As measured, TlInSe2 (TlSe type, I4/mcm) has a smallest direct gap of 1.36 eV (single crystal, forbidden direct transition, extrapolated to zero pressure, optical absorption). HSE06@PBE predicts that the (101) facet of tetragonal TlInSe2 (film thickness 5.2 Å) has a theoretical direct gap Eg,dir of 2.239 eV.

PBEsol predicts that the (11-20) surface of Al4AsSb3 (space group R3m) (6.4 Å film) (remark: doubtful: the gap is so narrow that the bands may be crossed or inverted) has a theoretical direct gap Eg,dir of 0.140 eV.

PBE gives the (010) facet of In3P2Sb (space group Imm2) (film thickness 6.4 Å) (remark: doubtful: the gap is so narrow that the bands may be crossed or inverted) a theoretical direct gap Eg,dir of 0.630 eV.

HSE06@PBE gives Al2CO (space group P-6m2) a theoretical direct gap Eg,dir of 2.826 eV.

In experiments on bulk Al2O3 (α, R-3c), the band gap is 8.7 eV (single crystal). LDA predicts that the (100) surface of θ-Al2O3 (space group C2/m) (11.6 Å film) has a theoretical direct gap Eg,dir of 4.380 eV.

r2SCAN predicts that Ga3PAsSb (space group P3m1) (remark: doubtful: the gap is so narrow that the bands may be crossed or inverted) has a theoretical direct gap Eg,dir of 0.120 eV.

HSE06@PBE predicts that the (11-20) facet of Ga3P2As (space group P3m1) (film thickness 5.8 Å) has a theoretical direct gap Eg,dir of 1.268 eV.

LDA gives a sheet of SnSSe (space group C2/m) (2 layers) a theoretical direct gap Eg,dir of 0.768 eV.